tantalum gallium titanium oxide glass (Ga/(Ta+Ga+Ti) = 0.37, Ti/(Ta+Ga+Ti) = 0.25) was studied in r2SCAN+rVV10 (remark: a learned potential made the glass; this method failed its lab check; its conductivities tend to be low), where its AF thermal conductivity at 300 K equals 0.772 W/(m K) and its thermal diffusivity a (T = 300 K) equals 0.327 mm²/s.

HfAlZrON glass (28.2 at.% Hf, 5.5 at.% Al, 2.9 at.% Zr, 49.5 at.% O and 14 at.% N) was studied in r2SCAN+rVV10 (remark: a learned potential made the glass; this method failed its lab check; its conductivities tend to be low), where its AF thermal conductivity at 300 K equals 0.831 W/(m K) and its thermal diffusivity a (T = 300 K) equals 0.331 mm²/s.